| Compound | Symmetry | System | Theory | Remark | Electron effective mass m* [m_e] |
|---|---|---|---|---|---|
| SbAt3 | R-3 | sheet, 2 layers | rVV10 | - | 0.20 |
| AuBa$_2$P | Fm$\bar{3}$m, cubic | - | GGA-PBEsol | - | 0.13 |
| Cl$_4$LiTl | C2/m, monoclinic | - | TASK | - | 0.80 |
| LaSeO3F | P-1 | - | r2SCAN meta-GGA | - | 2.65 |
| Ag$_2$Br$_4$Hg | I$\bar{4}$2m, tetragonal | - | r2SCAN meta-GGA | - | 0.31 |
| Ca$_2$MgMoO$_6$ | Fm$\bar{3}$m, cubic | - | r2SCAN meta-GGA | doubtful | 1.08 |
| As$_2$BiLi$_{12}$P | Imm2, orthorhombic | - | vdW-DF | - | 0.31 |
| ordered GeS$_{0.25}$Se$_{0.75}$ | Cmc2$_1$, orthorhombic | two-dimensional crystal, 1 layer thick | HSE06 hybrid DFT | - | 0.18 |
| I$_4$LiY | P2/m, monoclinic | - | mTASK | doubtful | 0.92 |
| Ca$_2$O$_6$SbSc | Fm$\bar{3}$m, cubic | - | revTPSS | - | 0.37 |
| FH$_4$Na$_5$ | C2/m, monoclinic | - | GGA-PBEsol | - | 0.54 |
| ordered Cd$_{0.6}$Zn$_{0.4}$Te | Cm, monoclinic | - | r²SCAN+rVV10 | - | 0.09 |
| F$_6$MnSr | R$\bar{3}$m, rhombohedral | - | r2SCAN meta-GGA | doubtful | 2.24 |
| ordered ThTlAuSe$_{2.5}$S$_{0.5}$ | Amm2, orthorhombic | - | GGA-PBEsol | - | 0.34 |
| BaSr3O8 | Fmmm | - | GGA-PBEsol | doubtful | 0.74 |
| Fr2Ni3Te4 | Fmmm | - | HISS | - | 0.57 |
| GaKPo$_2$ | I4/mcm, tetragonal | - | TM | - | 0.26 |
| BaO$_6$Ta$_2$ | C2/m, monoclinic | - | GGA-PBEsol | - | 1.05 |
| CuSO4 | P21/m | sheet, 3 layers | r²SCAN+D4 | not the ground state; doubtful | 3.63 |
| Cu$_2$GeS$_2$Se | Cc, monoclinic | - | HSE06 hybrid DFT | - | 0.16 |
| Ca$_2$O$_6$PbSn | P2$_1$/c, monoclinic | - | r2SCAN meta-GGA | - | 0.47 |
| ordered In$_{0.5}$Al$_{0.5}$S | Ima2, orthorhombic | - | DFT-LDA | doubtful | 0.32 |
| Cs2CuAs | Cmcm | - | optB88-vdW | - | 0.28 |
| ordered GaSe$_{0.75}$S$_{0.25}$ | C2/m, monoclinic | two-dimensional crystal, 3 layers thick | PBEsol+D3(BJ) | - | 0.17 |
| CaSe$_3$Sn$_2$ | C2/m, monoclinic | - | OFR2 | doubtful | 0.18 |
| Cd$_2$CuGaS$_3$Te | Cm, monoclinic | - | HSE06 hybrid DFT | - | 0.15 |
| AsIr$_2$SbTe$_2$ | P2$_1$, monoclinic | - | GGA-PBEsol | - | 0.66 |
| SSeW | Pmma, orthorhombic | two-dimensional crystal, 2 layers thick | rev-vdW-DF2 | - | 0.43 |
| HgS$_3$Zn$_2$ | Fdd2, orthorhombic | - | GGA-PBEsol | - | 0.11 |
| Al$_2$BaPo$_4$ | I422, tetragonal | - | BEEF-vdW | - | 0.28 |
| Hf$_2$InPt$_2$Sb | I$\bar{4}$2d, tetragonal | - | HSE06 hybrid DFT | - | 0.64 |
| BeS$_2$Zn | Pna2$_1$, orthorhombic | - | r2SCAN meta-GGA | doubtful | 0.46 |